With scalar-relativistic MP2, we obtain for a single gas-phase pair of neutral H and Sr atoms (lowest-energy state found, zero impact parameter, as a function of c.m. collision energy) (remark: not checked against measurements) an internuclear separation at closest approach for E = 3000 eV of 0.0933 Å.

Calculations on the surface reaction CH2NH2_ads → CH2_ads + NH2_ads at the Al/Ir-terminated (110) surface of IrAl with optB88-vdW//rev-vdW-DF2 (remark: not checked against measurements) yield an energy of reaction with all species adsorbed separately of 0.16 eV.

Calculations on one H sitting in an O vacancy of amorphous In-Ga oxide having In:Ga = 1:2 (q = -1, H–Ga = 1.63 and 1.84 Å, nearest O at 2.43 Å from H) with r²SCAN (remark: a learned potential made the glass; this method's wavenumbers just missed their lab check) yield a highest hydrogen mode frequency, harmonic of 1734 cm-1 and a net atomic charge of H from Bader analysis of -0.49 e.

With HSE06 on r²SCAN geometries, we obtain for an O atom (bonded to 3 In and 1 Zn at 2.02 to 2.22 Å) in amorphous 3:1:1 indium-gallium-zinc oxide (defect-free quenched configuration #3) (remark: such values missed their lab check; a learned potential made the glass) a ¹⁷O C_Q of 2.32 MHz.

With r²SCAN+rVV10, we obtain for a C atom (in CH3O; bonded to 3 H and O) of reacted Hf(OMe)4 (split into C3H9HfO3 (on O and Si) and CH3O (on Si)) on dehydrated amorphous SiO2 surface exposing strained silicon atoms and bearing 1.4 free OH groups per square nanometer (areal coverage of 0.69 per square nanometer) (remark: one small patch, and a learned potential made the glass; the surface is metastable, as it has a lower form; other products may be lower) a C–H bond length of 1.09 Å, a C–O bond length of 1.44 Å and a height z (z = 0 at the top heavy atom of the adsorbate-free surface) of -1.1 Å.

Calculations on ZrAl (Cmcm) (stoichiometric compound) with RPBE + transition-state theory with r²SCAN vibrations (remark: the same calculation in r2SCAN missed its lab check on diffusion in compounds; a lower path may exist) yield an activation energy for net-transport (not tracer) diffusion of Zr along the a axis at 300 °C of 4.20 eV, a base-10 logarithm of the net-transport diffusion coefficient of zirconium along [100], as distinct from its tracer value, in cm²/s at 100 °C of -57.4, a base-10 logarithm of the net-transport diffusion coefficient of zirconium along [100], as distinct from its tracer value, in cm²/s at 300 °C of -37.7 and a base-10 logarithm of the net-transport diffusion coefficient of zirconium along [100], as distinct from its tracer value, in cm²/s at 400 °C of -32.2.

Calculations on [WO2F3(OH)]2- in aqueous media (dist. oct., spin mult. 1) with ωB97M-V/SMD//B3LYP-D4 with no outer waters yield an E_HOMO of -10.032 eV, an ε_LUMO (orbital may be diffuse) of 1.080 eV, a Gibbs energy of solvation in a continuum solvent of -878.4 kJ mol⁻¹ and a dipole moment about the center of mass of 2.39 D.

Calculations on thermal ALD of Mo on Mo(110) from Mo(C6H6)2, then O2, then H2 (doses: 10 Pa for 2 s then 100 Pa for 10 s then 100 Pa for 10 s, with 5 s purges) with a mean-field microkinetic model on optB88-vdW//rev-vdW-DF2 (worse than guessing on published processes) (remark: this model missed its lab check; the model has no sink for the precursor's carbon, so any that stays limits growth; saturation is unsure, as dense layers rebuild the surface; unlimited, CVD-like growth from an endless supply of gas, with solid C favoured; the precursor alone deposits more if its residues can form a compound) yield a net GPC (Mo, 400 °C) of 120 atoms/nm².